First-principles data

HfZrO4 (space group Pc), Ge on Hf's site, net spin 1 μB at charge -1 and 0 μB at charge -2; DD-r²SCAN (remark: one charge is never the lowest (negative U)); ΔQ in the one-dimensional configuration coordinate diagram (-1/-2) 2.21 amu^½ Å; maximum atomic displacement between charge states -1 and -2 0.16 angstrom
monoclinic HfO2 (space group P21/c), Y on Hf's site next to a vacancy of O, on the O site with 3 Hf neighbours at a mean 2.08 Å, net spin 1 μB at charge 0 and 0 μB at charge -1; HSE06; ΔQ in the one-dimensional configuration coordinate diagram (0/-1) 2.70 amu^½ Å; maximum atomic displacement between charge states 0 and -1 0.13 angstrom